With r²SCAN+rVV10, we obtain for Pd2Y5Te2 in Cmce a colour CIELAB (L*) of 65, a colour CIELAB (a*) of 15, a colour CIELAB (b*) of 3 and a colour CIELAB (C*) of 16. With HSE06, we obtain for Ga3O3N in Pm a computed band gap of 2.54 eV. With r2SCAN, we obtain for Ca5LaIn3 in P63/mcm a plasma frequency of 1.93 eV, a rms Fermi velocity of 2.16 ×10⁵ m/s, a resistivity times mean free path of 32.8 ×10⁻¹⁶ Ω m², a lowest plasma frequency of 1.66 eV, a highest plasma frequency of 2.38 eV and a resistivity times mean free path along best axis of 20.8 ×10⁻¹⁶ Ω m². With HSE06, we obtain for C8H2Cu2N12O in C2/c a computed least direct gap of 3.63 eV. Calculations on Na2KAsO4 in I-42m with r²SCAN shifted to the HSE06 gap yield a refractive index at 589 nm (across c) of 1.59 and a refractive index at 589 nm (along c) of 1.60. Calculations on Ca3Mn2CmO8 in P4mm with HSE06 yield a computed band gap of 0.00 eV. Calculations on MnCuO3 in P-1 with r²SCAN+U yield a volume of 9.7 Å³/atom. With r²SCAN+rVV10, we obtain for TiZrTe4 in C2/m an elastic constant (C11) of 40.5 GPa, an elastic constant (C12) of 10.3 GPa, an elastic constant (C13) of 20.0 GPa, an elastic constant (C22) of 78.7 GPa, an elastic constant (C23) of 21.2 GPa and an elastic constant (C33) of 58.1 GPa. Calculations on Pb2SrCs3Cl9 in P-3m1 with r²SCAN+rVV10 yield an energy above hull of 36 meV/atom, a cohesive energy of 3.58 eV/atom, a density of 3.78 g/cm³ and a formation energy with spin-orbit coupling of -2.052 eV/atom. Calculations on In2Ag2Ba in I4/mmm with r2SCAN yield a field gradient Vzz (Ba) of -1.06 ×10²¹ V/m², a field gradient's asymmetry (Ba) of 0.00, a quadrupole coupling size (Ba) of 6.03 MHz, a highest NQR line (Ba) of 3.02 MHz, a field gradient Vzz (Ag) of 7.25 ×10²¹ V/m² and a field gradient's asymmetry (Ag) of 0.00. With r2SCAN, we obtain for Th2CeBa3N6 in C2/m an electron effective mass of 0.45 m_e. Calculations on IrRh3K4S8 in R-3m with r²SCAN with spin–orbit coupling yield a valence spin splitting of 0.00 meV, a valence spin splitting coefficient α of 0.00 eV Å, a conduction spin splitting of 0.00 meV and a conduction spin splitting coefficient α of 0.00 eV Å. Calculations on CuPtFe2 in P4/mmm with r2SCAN yield a unscreened plasma energy of free electrons of 5.96 eV, a least unscreened plasma energy over polarisations of 5.42 eV, a plasmonic quality −ε1/ε2 at 633 nm of 0.41, a sunlight absorbed by an opaque piece of 34 %, a daylight through a 10 nm film of 22 % and a width of hyperbolic range of 0.00 eV. Calculations on Er2ZnS2O14Te2 in P-1 with r2SCAN yield an electron density of states mass of 3.7 m_e, an effective density of conduction states at 300 K of 1.8e+20 per cm³, a distance to the next conduction band of 0.31 eV, a hole mass of 5.1 m_e, a hole density of states mass of 7.1 m_e and an effective density of valence states at 300 K of 4.7e+20 per cm³. With r2SCAN, we obtain for Ir8Rh2Ta in C2/m a resistivity times mean free path along worst axis of 9.74 ×10⁻¹⁶ Ω m². With r2SCAN, we obtain for C5H4BrNO in Pna2_1 a r2SCAN gap without the coupling of 3.62 eV.